DFT results

At the r²SCAN with spin–orbit coupling level, conduction electrons in RbZn(HSeO₃)₂Cl in P2/c shows a Seebeck coefficient (1e+18 cm⁻³ doping, 600 K) of -638 uV/K, a Seebeck coefficient (1e+19 cm⁻³ doping, 600 K) of -440 uV/K, a Seebeck coefficient (1e+20 cm⁻³ doping, 600 K) of -249 uV/K and a Seebeck coefficient (1e+21 cm⁻³ doping, 600 K) of -110 uV/K. According to HSE06 with spin–orbit coupling, hole carriers in Cu₃SbS₃ in P2₁2₁2₁ has a Seebeck coefficient (1e+18 cm⁻³ doping, 600 K) of 695 uV/K, a Seebeck coefficient (1e+19 cm⁻³ doping, 600 K) of 497 uV/K, a Seebeck coefficient (1e+20 cm⁻³ doping, 600 K) of 303 uV/K and a Seebeck coefficient (1e+21 cm⁻³ doping, 600 K) of 130 uV/K. According to HSE06 with spin–orbit coupling, hole carriers in CdIn₄P₄Se in R3m has a Seebeck coefficient (1e+18 cm⁻³ doping, 600 K) of 574 uV/K, a Seebeck coefficient (1e+19 cm⁻³ doping, 600 K) of 379 uV/K, a Seebeck coefficient (1e+20 cm⁻³ doping, 600 K) of 202 uV/K and a Seebeck coefficient (1e+21 cm⁻³ doping, 600 K) of 74 uV/K. At the HSE06 with spin–orbit coupling level, hole carriers in Sc₄Se₅S in C2/m shows a Seebeck coefficient (1e+18 cm⁻³ doping, 600 K) of 80 uV/K, a Seebeck coefficient (1e+19 cm⁻³ doping, 600 K) of 347 uV/K, a Seebeck coefficient (1e+20 cm⁻³ doping, 600 K) of 191 uV/K and a Seebeck coefficient (1e+21 cm⁻³ doping, 600 K) of 69 uV/K. At the HSE06 with spin–orbit coupling level, hole carriers in Sr₂Sc₂O₅ in C2/m shows a Seebeck coefficient (1e+18 cm⁻³ doping, 600 K) of 752 uV/K, a Seebeck coefficient (1e+19 cm⁻³ doping, 600 K) of 553 uV/K, a Seebeck coefficient (1e+20 cm⁻³ doping, 600 K) of 357 uV/K and a Seebeck coefficient (1e+21 cm⁻³ doping, 600 K) of 174 uV/K. At the r²SCAN with spin–orbit coupling level, holes in BaSrZrSnO6 in F-43m shows a Seebeck coefficient (1e+18 cm⁻³ doping, 600 K) of 807 uV/K, a Seebeck coefficient (1e+19 cm⁻³ doping, 600 K) of 609 uV/K, a Seebeck coefficient (1e+20 cm⁻³ doping, 600 K) of 410 uV/K and a Seebeck coefficient (1e+21 cm⁻³ doping, 600 K) of 214 uV/K. At the r²SCAN with spin–orbit coupling level, hole carriers in rhombohedral potassium niobate shows a Seebeck coefficient (1e+18 cm⁻³ doping, 600 K) of 819 uV/K, a Seebeck coefficient (1e+19 cm⁻³ doping, 600 K) of 621 uV/K, a Seebeck coefficient (1e+20 cm⁻³ doping, 600 K) of 423 uV/K and a Seebeck coefficient (1e+21 cm⁻³ doping, 600 K) of 226 uV/K. At the HSE06 with spin–orbit coupling level, electrons in CuAlTe2 in Pm shows a Seebeck coefficient (1e+18 cm⁻³ doping, 600 K) of -546 uV/K, a Seebeck coefficient (1e+19 cm⁻³ doping, 600 K) of -351 uV/K, a Seebeck coefficient (1e+20 cm⁻³ doping, 600 K) of -173 uV/K and a Seebeck coefficient (1e+21 cm⁻³ doping, 600 K) of -71 uV/K. According to r²SCAN with spin–orbit coupling, conduction electrons in strontium pyroborate in P2₁/c has a Seebeck coefficient (1e+18 cm⁻³ doping, 600 K) of -496 uV/K, a Seebeck coefficient (1e+19 cm⁻³ doping, 600 K) of -300 uV/K and a Seebeck coefficient (1e+20 cm⁻³ doping, 600 K) of -126 uV/K. According to HSE06 with spin–orbit coupling, conduction electrons in yttrium orthoaluminate in R3̄c has a Seebeck coefficient (1e+18 cm⁻³ doping, 600 K) of -692 uV/K, a Seebeck coefficient (1e+19 cm⁻³ doping, 600 K) of -494 uV/K, a Seebeck coefficient (1e+20 cm⁻³ doping, 600 K) of -297 uV/K and a Seebeck coefficient (1e+21 cm⁻³ doping, 600 K) of -120 uV/K. According to HSE06 with spin–orbit coupling, conduction electrons in MgHgSe₂ in Pmn2₁ has a Seebeck coefficient (1e+18 cm⁻³ doping, 600 K) of -334 uV/K, a Seebeck coefficient (1e+19 cm⁻³ doping, 600 K) of -155 uV/K and a Seebeck coefficient (1e+20 cm⁻³ doping, 600 K) of -48 uV/K. At the HSE06 with spin–orbit coupling level, conduction electrons in MgHgSn₂As₄ in I4̄ shows a Seebeck coefficient (1e+18 cm⁻³ doping, 600 K) of -194 uV/K and a Seebeck coefficient (1e+19 cm⁻³ doping, 600 K) of -76 uV/K. At the r²SCAN with spin–orbit coupling level, holes in MgCdO2 in R-3m shows a Seebeck coefficient (1e+18 cm⁻³ doping, 600 K) of 857 uV/K, a Seebeck coefficient (1e+19 cm⁻³ doping, 600 K) of 659 uV/K, a Seebeck coefficient (1e+20 cm⁻³ doping, 600 K) of 460 uV/K and a Seebeck coefficient (1e+21 cm⁻³ doping, 600 K) of 263 uV/K. According to r²SCAN with spin–orbit coupling, conduction electrons in BaAg₂SiTe₂Se₂ in C2 (remark: The undoped crystal's own electrons and holes change the coefficient by 10 μV/K or more up to 10¹⁸ per cm³ at 600 K and up to 10¹⁹ at 900 K, and the second set's often at heavier doping and lower temperature too. Those values hang on the gap, and on giving electrons and holes the same relaxation time. r2SCAN usually makes a gap too narrow. HSE06 gives these bands a gap of 0.93 eV) has a Seebeck coefficient (1e+18 cm⁻³ doping, 600 K) of -457 uV/K, a Seebeck coefficient (1e+19 cm⁻³ doping, 600 K) of -285 uV/K, a Seebeck coefficient (1e+20 cm⁻³ doping, 600 K) of -117 uV/K and a Seebeck coefficient (1e+21 cm⁻³ doping, 600 K) of -65 uV/K. At the HSE06 with spin–orbit coupling level, hole carriers in tellurium trioxide in Pnma shows a Seebeck coefficient (1e+18 cm⁻³ doping, 600 K) of 808 uV/K, a Seebeck coefficient (1e+19 cm⁻³ doping, 600 K) of 610 uV/K, a Seebeck coefficient (1e+20 cm⁻³ doping, 600 K) of 412 uV/K and a Seebeck coefficient (1e+21 cm⁻³ doping, 600 K) of 218 uV/K. At the HSE06 with spin–orbit coupling level, hole carriers in Sr₂Al₂O₅ in Ima2 shows a Seebeck coefficient (1e+18 cm⁻³ doping, 600 K) of 660 uV/K, a Seebeck coefficient (1e+19 cm⁻³ doping, 600 K) of 462 uV/K, a Seebeck coefficient (1e+20 cm⁻³ doping, 600 K) of 264 uV/K and a Seebeck coefficient (1e+21 cm⁻³ doping, 600 K) of 88 uV/K. According to r²SCAN with spin–orbit coupling, hole carriers in NaZn₂(HPO₄)(PO₄) in P1̄ (remark: The holes are so heavy that they may hop rather than move in bands, which the calculation assumes) has a Seebeck coefficient (1e+18 cm⁻³ doping, 600 K) of 786 uV/K, a Seebeck coefficient (1e+19 cm⁻³ doping, 600 K) of 588 uV/K, a Seebeck coefficient (1e+20 cm⁻³ doping, 600 K) of 390 uV/K and a Seebeck coefficient (1e+21 cm⁻³ doping, 600 K) of 191 uV/K. According to HSE06 with spin–orbit coupling, holes in K2(HCO3)F·H2O in P21/m (remark: The holes are so heavy that they may hop rather than move in bands, which the calculation assumes) has a Seebeck coefficient (1e+18 cm⁻³ doping, 600 K) of 827 uV/K, a Seebeck coefficient (1e+19 cm⁻³ doping, 600 K) of 629 uV/K, a Seebeck coefficient (1e+20 cm⁻³ doping, 600 K) of 430 uV/K and a Seebeck coefficient (1e+21 cm⁻³ doping, 600 K) of 226 uV/K. According to r²SCAN with spin–orbit coupling, hole carriers in BaIn₂(P₂O₇)₂ in C2/c (remark: The holes are so heavy that they may hop rather than move in bands, which the calculation assumes) has a Seebeck coefficient (1e+18 cm⁻³ doping, 600 K) of 764 uV/K, a Seebeck coefficient (1e+19 cm⁻³ doping, 600 K) of 566 uV/K, a Seebeck coefficient (1e+20 cm⁻³ doping, 600 K) of 367 uV/K and a Seebeck coefficient (1e+21 cm⁻³ doping, 600 K) of 168 uV/K. At the r²SCAN with spin–orbit coupling level, conduction electrons in RbLuSe₂ in R3̄m shows a Seebeck coefficient (1e+18 cm⁻³ doping, 600 K) of -617 uV/K, a Seebeck coefficient (1e+19 cm⁻³ doping, 600 K) of -419 uV/K, a Seebeck coefficient (1e+20 cm⁻³ doping, 600 K) of -228 uV/K and a Seebeck coefficient (1e+21 cm⁻³ doping, 600 K) of -79 uV/K. According to HSE06 with spin–orbit coupling, holes in Y4O4S3 in Amm2 has a Seebeck coefficient (1e+18 cm⁻³ doping, 600 K) of 611 uV/K, a Seebeck coefficient (1e+19 cm⁻³ doping, 600 K) of 414 uV/K, a Seebeck coefficient (1e+20 cm⁻³ doping, 600 K) of 224 uV/K and a Seebeck coefficient (1e+21 cm⁻³ doping, 600 K) of 74 uV/K. At the r²SCAN with spin–orbit coupling level, conduction electrons in TmRh₃C in Pm3̄m (remark: The undoped crystal's own electrons and holes change the coefficient by 10 μV/K or more up to 10²¹ per cm³ at 300 K, up to 10²¹ at 600 K and up to 10²¹ at 900 K, and the second set's often at heavier doping and lower temperature too. Those values, of which some even have their sign reversed, hang on the overlap, and on giving electrons and holes the same relaxation time. r2SCAN can close a real gap. In the DFT code and without spin-orbit coupling, HSE06 gives these bands no gap) shows a Seebeck coefficient (1e+18 cm⁻³ doping, 600 K) of -8 uV/K, a Seebeck coefficient (1e+19 cm⁻³ doping, 600 K) of -9 uV/K, a Seebeck coefficient (1e+20 cm⁻³ doping, 600 K) of -12 uV/K and a Seebeck coefficient (1e+21 cm⁻³ doping, 600 K) of -27 uV/K. According to r²SCAN with spin–orbit coupling, electrons in BaZnS2 in Pnma has a Seebeck coefficient (1e+18 cm⁻³ doping, 600 K) of -495 uV/K, a Seebeck coefficient (1e+19 cm⁻³ doping, 600 K) of -300 uV/K and a Seebeck coefficient (1e+20 cm⁻³ doping, 600 K) of -129 uV/K. According to HSE06 with spin–orbit coupling, hole carriers in Sr₃Sc₂O₆ in I4/mmm has a Seebeck coefficient (1e+18 cm⁻³ doping, 600 K) of 635 uV/K, a Seebeck coefficient (1e+19 cm⁻³ doping, 600 K) of 437 uV/K, a Seebeck coefficient (1e+20 cm⁻³ doping, 600 K) of 242 uV/K and a Seebeck coefficient (1e+21 cm⁻³ doping, 600 K) of 93 uV/K. At the r²SCAN with spin–orbit coupling level, electrons in HfAl4C4 in P-3m1 (remark: The undoped crystal's own electrons and holes change the coefficient by 10 μV/K or more up to 10²⁰ per cm³ at 300 K, up to 10²¹ at 600 K and up to 10²¹ at 900 K, and the second set's often at heavier doping and lower temperature too. Those values, of which some even have their sign reversed, hang on the overlap, and on giving electrons and holes the same relaxation time. r2SCAN can close a real gap. HSE06 gives these bands no gap) shows a Seebeck coefficient (1e+18 cm⁻³ doping, 600 K) of 0 uV/K, a Seebeck coefficient (1e+19 cm⁻³ doping, 600 K) of 0 uV/K, a Seebeck coefficient (1e+20 cm⁻³ doping, 600 K) of -1 uV/K and a Seebeck coefficient (1e+21 cm⁻³ doping, 600 K) of -13 uV/K. According to r²SCAN with spin–orbit coupling, conduction electrons in Ba₂Sc₂(B₂O₅)(BO₃)₂ in C2/c has a Seebeck coefficient (1e+18 cm⁻³ doping, 600 K) of -689 uV/K, a Seebeck coefficient (1e+19 cm⁻³ doping, 600 K) of -491 uV/K, a Seebeck coefficient (1e+20 cm⁻³ doping, 600 K) of -292 uV/K and a Seebeck coefficient (1e+21 cm⁻³ doping, 600 K) of -85 uV/K. At the r²SCAN with spin–orbit coupling level, hole carriers in Ba₃Sc₂MoO₉ in P3̄m1 shows a Seebeck coefficient (1e+18 cm⁻³ doping, 600 K) of 812 uV/K, a Seebeck coefficient (1e+19 cm⁻³ doping, 600 K) of 614 uV/K, a Seebeck coefficient (1e+20 cm⁻³ doping, 600 K) of 416 uV/K and a Seebeck coefficient (1e+21 cm⁻³ doping, 600 K) of 224 uV/K. According to r²SCAN with spin–orbit coupling, holes in Mg2Cd3TeS4 in I-4m2 has a Seebeck coefficient (1e+18 cm⁻³ doping, 600 K) of 687 uV/K, a Seebeck coefficient (1e+19 cm⁻³ doping, 600 K) of 489 uV/K, a Seebeck coefficient (1e+20 cm⁻³ doping, 600 K) of 293 uV/K and a Seebeck coefficient (1e+21 cm⁻³ doping, 600 K) of 95 uV/K. At the HSE06 with spin–orbit coupling level, conduction electrons in Bi₂MgF₁₂ in P1̄ shows a Seebeck coefficient (1e+18 cm⁻³ doping, 600 K) of -578 uV/K, a Seebeck coefficient (1e+19 cm⁻³ doping, 600 K) of -380 uV/K, a Seebeck coefficient (1e+20 cm⁻³ doping, 600 K) of -193 uV/K and a Seebeck coefficient (1e+21 cm⁻³ doping, 600 K) of -55 uV/K. According to r²SCAN with spin–orbit coupling, conduction electrons in MgCdSe₂ in Pmc2₁ has a Seebeck coefficient (1e+18 cm⁻³ doping, 600 K) of -362 uV/K, a Seebeck coefficient (1e+19 cm⁻³ doping, 600 K) of -177 uV/K and a Seebeck coefficient (1e+20 cm⁻³ doping, 600 K) of -55 uV/K. According to HSE06 with spin–orbit coupling, holes in Ag2Al2Te3S in C2 has a Seebeck coefficient (1e+18 cm⁻³ doping, 600 K) of 579 uV/K, a Seebeck coefficient (1e+19 cm⁻³ doping, 600 K) of 385 uV/K, a Seebeck coefficient (1e+20 cm⁻³ doping, 600 K) of 220 uV/K and a Seebeck coefficient (1e+21 cm⁻³ doping, 600 K) of 116 uV/K. According to HSE06 with spin–orbit coupling, electrons in MgRuSn4 in I4/mcm has a Seebeck coefficient (1e+18 cm⁻³ doping, 600 K) of 3 uV/K, a Seebeck coefficient (1e+19 cm⁻³ doping, 600 K) of 3 uV/K, a Seebeck coefficient (1e+20 cm⁻³ doping, 600 K) of 1 uV/K and a Seebeck coefficient (1e+21 cm⁻³ doping, 600 K) of -20 uV/K.